DFT (LDA) predicts that trigonal In₄NP₂Sb (P3m1, no. 156) has a volume per atom of 24.1 A^3/atom. AM05 predicts that cubic TaMo₂ (Fd3̄m, no. 227) has a D(E) averaged from about 0.2 eV below to about 0.2 eV above EF of 1.049 states/eV per atom.